Computed values

Q: What does GGA-PBE give for VNbN₂(11-20) (#156) (4.7 Å film)?
A: The work function is 3.58 eV.

Q: What does GGA-PBE give for GaAlInP₃(11-20) (#156) (5.9 Å film) (remark: doubtful: it includes the strain energy of another functional's geometry)?
A: The surface energy is 0.74 J/m².

Task: estimate the GGA-PBEsol result for neutral Ga on the Sc site (site 1 of 2) in Y₃Sc₂GaN₆ (#156) (36-atom cell).
Answer: mean outward shift of the defect site's first shell of neighbours -0.046 Å and largest shift of a host atom 0.117 Å

Task: estimate the r²SCAN result for a Ca atom occupying a Na lattice site (site 2 of 3) in Na₂TaO₃ (#12) (1 in 12).
Answer: net spin moment of the cell 1 μB and largest spin moment on one atom 0.139 μB

Task: estimate the GGA-PBEsol result for ZnSnCTe(11-20) (#160) (7.6 Å film).
Answer: surface energy 0.63 J/m²

Task: estimate the MACE-MPA-0 (machine-learned potential) result for TiVO₄ (#119).
Answer: volume 11.6 Å³ per atom

Q: What does DFT-LDA give for 2H-aluminum phosphide?
A: The volume is 20.1 Å³ per atom.

Task: estimate the GGA-PBE result for the (010) surface of KCdCl3 (Pnma) (6.1 Å film).
Answer: mean distance to the nearest neighbour 2.625 Å, distance between the film's outermost nuclei 6.729 Å and shortest distance between two atoms 2.409 Å

Q: What does GGA-PBE give for ZnSiO3 (Imm2)?
A: The shear modulus (Hill average) is 90.06 GPa, the Young's modulus (Hill average) is 234.0 GPa and the Poisson's ratio (Hill average) is 0.299.

Q: What does MACE-MPA-0 (machine-learned potential) give for LiCuAl₁₀O₁₆ (#10)?
A: The energy of formation is -2.92 eV per atom.

Task: estimate the r2SCAN+SOC result for C40 tantalum disilicide(0001) (8.8 Å film).
Answer: density of states within about 0.2 eV of the Fermi level 0.683 states/eV per atom

Task: estimate the GGA-PBEsol result for chalcopyrite-type copper indium telluride(110) (4.3 Å film).
Answer: electron affinity 3.68 eV

Task: estimate the SevenNet-0+D3(BJ) (machine-learned potential) result for Bi3SbS2Te4 (Cm).
Answer: volume 30.2 Å³ per atom

Q: What does DFT-LDA give for Mn₂FeNi (#123)?
A: The volume is 10.7 Å³ per atom.

Q: What does r²SCAN give for a neutral C interstitial in Ta2WMoP4 (Amm2) (24-atom cell)?
A: The largest shift of a host atom is 0.143 Å.

Task: estimate the GGA-PBE result for Al substituting for Sc in LuSc2F9 (Cmmm) (1 in 4).
Answer: substitution energy 2.24 eV